DFT results

Mg2Pt2Zn3 (C2/m) was studied in r2SCAN, where its mean Bader charge (Mg) equals 1.60 e, its mean Bader charge (Pt) equals -1.80 e and its mean Bader charge (Zn) equals 0.13 e.
Within r²SCAN+rVV10, Na(CH4ON2)Cl·H2O (C2) is found to have an elastic constant (C44) of 8.7 GPa, an elastic constant (C55) of 11.6 GPa, an elastic constant (C66) of 6.4 GPa, an elastic constant (C15) of 11.3 GPa, an elastic constant (C25) of 1.3 GPa and an elastic constant (C35) of 3.6 GPa.
Within r2SCAN, Ti6As2O (C2/m) is found to have a mean Bader basin volume (Ti) of 12.7 Å³, a mean Bader basin volume (As) of 22.5 Å³ and a mean Bader basin volume (O) of 10.2 Å³.
Ce3AlS6 (Cmc2_1) was studied in r2SCAN, where its mean Bader charge (Ce) equals 1.92 e, its mean Bader charge (Al) equals 2.34 e and its mean Bader charge (S) equals -1.35 e.
Sr3PtAu (Cmmm) was studied in r2SCAN, where its nearest neighbours (Sr–Pt) equals 2.96 Å and its nearest neighbours (Sr–Au) equals 3.15 Å.
Mg8Pd2Zn (Cm) was studied in r2SCAN, where its energy of formation equals -0.30 eV/atom.
Within r2SCAN, ScAg2Au (I-4m2) is found to have a mean Bader basin volume (Sc) of 10.9 Å³, a mean Bader basin volume (Ag) of 18.9 Å³ and a mean Bader basin volume (Au) of 23.3 Å³.
C10H14 (P2_1/c) was studied in HSE06, where its calculated band gap equals 4.88 eV.
Yb(OH)2Cl (Pnma) was studied in r²SCAN+rVV10, where its electrons per atom (filled shells, H 1s) equals 0.3, its band centre from the valence band top (filled shells, H 1s) equals -5.70 eV, its electrons per atom (filled shells, Cl 3p) equals 5.5 and its band centre from the valence band top (filled shells, Cl 3p) equals -1.45 eV.
Within r2SCAN, BaRh2Sn2 (P4/nmm) is found to have a mean Bader basin volume (Ba) of 25.1 Å³, a mean Bader basin volume (Rh) of 23.4 Å³ and a mean Bader basin volume (Sn) of 22.4 Å³.
MnF4 (P21/c) was studied in r²SCAN+U+rVV10, where its field gradient Vzz (Mn) equals 3.75 ×10²¹ V/m², its field gradient's asymmetry (Mn) equals 0.41, its quadrupole coupling size (Mn) equals 29.9 MHz and its highest NQR line (Mn) equals 8.70 MHz.
Within r2SCAN, Ti2ZnC (R-3m) is found to have an absorption of a small sphere in water (400 to 700 nm) of 14 μm²/μm³ and an absorption of a small sphere in water (700 to 1350 nm) of 5.5 μm²/μm³.
Within r²SCAN+rVV10, CuH10C10P2O2I (C2) is found to have a field gradient Vzz (O) of 15.1 ×10²¹ V/m², a field gradient's asymmetry (O) of 0.81, a quadrupole coupling size (O) of 9.35 MHz, a highest NQR line (O) of 2.55 MHz, a field gradient Vzz (I) of -14.7 ×10²¹ V/m² and a field gradient's asymmetry (I) of 0.54.
Within r²SCAN+rVV10, C15H12S8 (P21/c) is found to have a hole mass (along c) of 1.2 m_e and a hole mass (along b) of 2.5 m_e.
K5AlGe8 (R-3m) was studied in HSE06, where its calculated band gap equals 1.62 eV.
Tl3YSc2Te6 (C2/m) was studied in r²SCAN+rVV10, where its energy above hull equals 5 meV/atom, its cohesive energy equals 4.03 eV/atom, its density equals 6.71 g/cm³ and its formation energy with spin-orbit coupling equals -1.090 eV/atom.
MnAu8Ga2 (C2/m) was studied in r2SCAN, where its energy of formation equals -0.13 eV/atom.
Ca3TaNb3N8 (R-3m) was studied in HSE06, where its calculated band gap with spin-orbit coupling equals 0.00 eV.
Within r2SCAN, Pt6B (C2/c) is found to have a shear modulus of 16.6 GPa, a Young's modulus of 48.6 GPa, a Poisson ratio of 0.47, a density of 19.5 g/cm³, a hydrostatic bulk modulus of 248 GPa and a universal anisotropy index of 0.80.
HfZr3Al8 (R3m) was studied in r2SCAN (remark: metallic, and in good metals electrons carry most of the heat), where its bulk over shear modulus equals 1.17, its longitudinal sound speed equals 7.06 km/s, its transverse sound speed equals 4.46 km/s, its mean sound speed equals 4.91 km/s, its Debye temperature equals 563 K and its minimum lattice thermal conductivity equals 1.3 W/(m K).
Within r2SCAN, Sc6ZnP2S3 (C2/m) is found to have a permittivity at 633 nm (ε1) of -1.3 and a permittivity at 633 nm (ε2) of 8.7.
Y5Ru4Ag (P4/mmm) was studied in r2SCAN, where its elastic constant (C11) equals 194 GPa, its elastic constant (C12) equals 56.3 GPa, its elastic constant (C13) equals 67.8 GPa, its elastic constant (C33) equals 151 GPa, its elastic constant (C44) equals 37.2 GPa and its elastic constant (C66) equals 36.6 GPa.
Within r2SCAN, CaNi3Al2 (P6/mmm) is found to have a reflectance (450 nm) of 40 %, a reflectance (550 nm) of 58 %, a reflectance (633 nm) of 69 % and a reflectance (650 nm) of 70 %.
Within r2SCAN, Sr6(BP4O16)(PO4) (I-4c2) is found to have an electron density of states mass of 0.57 m_e, an effective density of conduction states at 300 K of 1.1e+19 per cm³, a distance to the next conduction band of 1.09 eV, a hole mass of 34 m_e, a hole density of states mass of 15 m_e and an effective density of valence states at 300 K of 1.4e+21 per cm³.
Within r²SCAN+rVV10, LaBiSe (P4/nmm) is found to have a band centre from the Fermi level (filled shells, Bi 6p) of -2.47 eV, an electrons per atom (filled shells, Se 4p) of 4.6 and a band centre from the Fermi level (filled shells, Se 4p) of -2.91 eV.
Sc4AuInC2 (P-6m2) was studied in r2SCAN, where its net spin moment (with spin-orbit coupling) equals 0.55 μB per formula unit.
Tl2Cu3AcF12 (R-3m) was studied in r2SCAN, where its calculated whole band gap of the insulating spin equals 5.28 eV.
RaNi3V2O8(OH)2 (R-3m) was studied in r²SCAN+U, where its mean electron mass equals 11.00 m_e.
CaPdSi (Imm2) was studied in r2SCAN, where its states at the Fermi level per eV per atom of its element (Ca 3d) equals 0.26, its states at the Fermi level per eV per atom of its element (Pd 4d) equals 0.22 and its states at the Fermi level per eV per atom of its element (Si 3p) equals 0.52.
Within r2SCAN, Ti8Mo2Fe (C2/m) is found to have a magnetisation of 0.22 T and a spin polarisation at Fermi level of -6 %.
Within r2SCAN, Cu3Sn3S8 (R-3m) is found to have a nearest neighbours (Cu–S) of 2.28 Å and a nearest neighbours (Sn–S) of 2.56 Å.
ErFe2B2 (I4/mmm) was studied in r2SCAN, where its nearest neighbours (Fe–B) equals 2.16 Å and its nearest neighbours (Er–B) equals 2.67 Å.